DFT (r2SCAN) gives In2NiMg (space group Cmcm) a D_calc of 6.78 g/cm³, a decomposition energy ΔEd (compound minus competing phases) of 16 meV per atom, a cohesive energy of 2.97 eV/atom and a N(EF) of 0.34 per eV per atom.
DD-RSH-CAM with spin-orbit coupling gives HgZrO3 (space group Pnma) a computed bandgap energy of 3.05 eV.
r2SCAN+rVV10 gives CsTi4W6In4 (space group P4/mmm) an average surface energy of the equilibrium crystal shape of 0.84 J/m^2, a relative area of the most exposed facet family in the Wulff construction of 60 % and a particle elongation (Gibbs–Wulff construction) of 1.
r2SCAN+rVV10 gives the (001) face of WTaCsO5F2 (space group Cm) a surface energy γ of 0.23 J/m^2.
DFT (PBEsol) gives Hf2In2BaRb3SbO12 (space group P3m1) a shear modulus of elasticity of 56 GPa and a modulus of elasticity of 148 GPa.
DFT (PBEsol) predicts that the (001) surface of CaPd2Ga2 (space group I4/mmm) has an electron work function of 2.79 eV.
Measurements on MgSnO3 (phase not stated) find an optical gap of 3.38 eV (film, direct allowed, spray-deposited from 1:1 Mg:Sn solution, annealed at 500 C, Tauc plot). hybrid DFT (HSE06) predicts that ilmenite magnesium metastannate has a computed minimum direct energy gap of 4.82 eV, a computed fundamental gap including spin–orbit effects of 4.59 eV, a D_calc of 5.64 g/cm³ and a decomposition energy ΔEd (compound minus competing phases) of 15 meV per atom.
DFT (r2SCAN) gives the (010) face of IrS2 (iridium disulfide) (space group P-1) (slab: large) an energy of hydrogen adsorption with the regularized-restored SCAN (r²SCAN) functional of -0.69 eV, a ΔE_ads(CO) at the r²SCAN level of -1.92 eV and an atomic hydrogen adsorption energy minus CO adsorption energy from the r²SCAN meta-GGA of 1.23 eV.